Simulation summary

ruthenium aluminide in R-3m, No. 166, neutral Ru_Al, -1.5% biaxial (111) strain, 32-atom supercell, Ru-rich conditions by PBEsol -> E_f 1.2 eV
PtPdNi2Si2 in P3m1, No. 156, (11-20) surface, 5.8 Å thick layer by LDA -> γ_surf 2.0 J/m²
CsK3Cl2I2 in I4/mmm, No. 139 by PET-OMAD-S (machine-learned potential) -> GH 6.60 GPa, polycrystalline Young's modulus (Hill) 17.24 GPa, highest zone-center phonon frequency of the computed cell 147.8 cm-1, Hill-averaged Poisson ratio 0.306, vL (polycrystal) 2.824 km/s, S-wave velocity of the polycrystalline material 1.494 km/s
orthorhombic tridymite (SiO2) in C2221, (110) surface, 4.4 Å film by HSE06@PBE -> electron affinity χ 2.5 eV; vs lab value: SiO2 (phase not stated): electron affinity = 0.9 eV